Calculated properties

At the r2SCAN level, La2 Ni3 Sb4 (P$\bar{4}$m2, No. 115) shows a volume-specific absorption cross-section σ$_{abs}$/V of a small sphere in H₂O (400–700 nm) of 17 μm²/μm³ and a volume-specific absorption cross-section σ$_{abs}$/V of a small sphere in H₂O (700–1350 nm) of 6.7 μm²/μm³.
At the r2SCAN level, Ag1 Cu5 (Cmmm, No. 65) shows a volume-specific absorption cross-section σ$_{abs}$/V of a small sphere in H₂O (400–700 nm) of 30 μm²/μm³ and a volume-specific absorption cross-section σ$_{abs}$/V of a small sphere in H₂O (700–1350 nm) of 0.88 μm²/μm³.